According to VASP (LDA), Tl knocked out of GaAs at −1.72% strain has a displacement energy E_d of 13.0 eV, a minimum electron kinetic energy for displacement (E_min) of 713 keV, a formation energy E_f of the Frenkel pair of 5.03 eV and a pair relaxation volume of -6.10 Å³. According to PBEsol Born-Oppenheimer dynamics, an atom of gallium dislodged from its site in a GaAs lattice held at −2.5% strain has a displacement energy E_d of 7.65 eV. At the VASP (LDA) level, an atom of tin dislodged from its site in an InSb lattice held at +1% strain shows a displacement energy E_d of 6.68 eV, a barrier height for the return path of 0.652 eV and a pair relaxation volume of -17.8 Å³. According to VASP (LDA), Hg knocked out of InP at −1.1% strain has a displacement energy E_d of 8.30 eV, a minimum electron kinetic energy for displacement (E_min) of 507 keV, a barrier height for the return path of 0.317 eV and a pair relaxation volume of -12.5 Å³.